{"compound": "TlTmSe2", "space_group": "R-3m", "method": "r2SCAN+rVV10", "bulk over shear modulus": 1.69, "longitudinal sound speed [km/s]": 3.29, "transverse sound speed [km/s]": 1.89, "mean sound speed [km/s]": 2.10, "Debye temperature [K]": 207, "minimum lattice thermal conductivity [W/(m K)]": 0.43}
{"compound": "Au1 Ni4 Pu1", "space_group": "F-43m", "method": "r2SCAN", "nearest neighbours (Ni–Ni) [Å]": 2.44, "nearest neighbours (Ni–Au) [Å]": 2.88, "nearest neighbours (Pu–Ni) [Å]": 2.88}
{"compound": "Cr1 Cs2 Na1 O4", "space_group": "P2_1", "method": "HSE06", "computed least direct gap [eV]": 2.51}
{"compound": "Se6 Sn1 Ta3", "space_group": "P6_3/mcm", "method": "r2SCAN", "unscreened plasma energy of free electrons [eV]": 2.18, "least unscreened plasma energy over polarisations [eV]": 0.87, "lowest plasmon [eV]": 0.76, "width of clear window above plasmon [eV]": 0.45, "sunlight absorbed by an opaque piece [%]": 65, "daylight through a 10 nm film [%]": 44}
{"compound": "Be1 Sb2 Sn1", "space_group": "I-42d", "method": "r2SCAN+rVV10", "field gradient Vzz (Sb) [×10²¹ V/m²]": -30.8, "field gradient's asymmetry (Sb)": 0.51, "quadrupole coupling size (Sb) [MHz]": 404, "highest NQR line (Sb) [MHz]": 116}
{"compound": "Ca1 Ir8 Sr3", "space_group": "R3m", "method": "HSE06", "computed band gap [eV]": 0.0}
{"compound": "Cu1 Ni1 Te3", "space_group": "Cmc2_1", "method": "r2SCAN", "nearest neighbours (Ni–Te) [Å]": 2.62, "nearest neighbours (Cu–Te) [Å]": 2.66}
{"compound": "I8 K3 Rb3 Sn1", "space_group": "R-3m", "method": "r2SCAN+rVV10", "electrons per atom (filled shells, Rb 4p)": 6.0, "band centre from the valence band top (filled shells, Rb 4p) [eV]": -10.27, "electrons per atom (filled shells, K 3p)": 6.0, "band centre from the valence band top (filled shells, K 3p) [eV]": -13.10, "electrons per atom (filled shells, Sn 5s)": 2.0, "band centre from the valence band top (filled shells, Sn 5s) [eV]": -5.06}
{"compound": "Bi2 Eu1 Mn1", "space_group": "I4/mmm", "method": "r2SCAN+rVV10", "absorption of a small sphere in water (400 to 700 nm) [μm²/μm³]": 15, "absorption of a small sphere in water (700 to 1350 nm) [μm²/μm³]": 7.4}
{"compound": "Li3 Mn1 O14 P4 V1", "space_group": "P1", "method": "r2SCAN+U", "hole mass (at 12° from a) [m_e]": 3.9, "hole mass (at 12° from [1−1−1]) [m_e]": 18}
{"compound": "Zr4InC2P", "space_group": "P-6m2", "method": "r2SCAN", "plasma frequency [eV]": 3.76, "rms Fermi velocity [×10⁵ m/s]": 4.91, "resistivity times mean free path [×10⁻¹⁶ Ω m²]": 17.9, "lowest plasma frequency [eV]": 1.45, "highest plasma frequency [eV]": 4.49, "resistivity times mean free path along best axis [×10⁻¹⁶ Ω m²]": 12.7}
{"compound": "VRuIr2", "space_group": "P4/mmm", "method": "r2SCAN", "electrons per atom (filled shells, V 3d)": 3.8, "band centre from the Fermi level (filled shells, V 3d) [eV]": -2.42, "electrons per atom (filled shells, Ru 4d)": 7.2, "band centre from the Fermi level (filled shells, Ru 4d) [eV]": -2.98, "electrons per atom (filled shells, Ir 5d)": 7.8, "band centre from the Fermi level (filled shells, Ir 5d) [eV]": -3.64}